Task: estimate the HSE06-D3(BJ)//r²SCAN+rVV10 result for the reaction N-AlEt2* + NH3 + NH3 → N-AlEt(NH2)* + C2H6 + NH3 (co-reactant's ligand exchange; following N-H* + AlEt3 → N-AlEt2* + C2H6; the grafted Al is bonded to one N and two NH2 of the surface) on β-phase Si3N4(0001) at coverages of 6.0 NH2 nm⁻² and 6.0 NH nm⁻² (lateral cell size 1.50 nm²) (remark: r2SCAN+rVV10 missed its lab check on barriers; other bonds change too).
Answer: activation barrier (from the adsorbed state) 1.36 eV

Q: What does rev-vdW-DF2 give for Zr(CH3NCH2)(N(CH3)2)3 adsorbed on Al-terminated D023-ZrAl3(110)?
A: The shortest bond from adsorbate Zr to surface Al is 2.92 Å, the shortest bond from adsorbate Zr to surface Zr is 3.59 Å, the shortest bond from adsorbate C to surface Al is 2.06 Å, the shortest bond from adsorbate N to surface Al is 1.99 Å, the longest Zr-N bond length within the adsorbate is 2.31 Å and the longest C-N bond length within the adsorbate is 1.50 Å.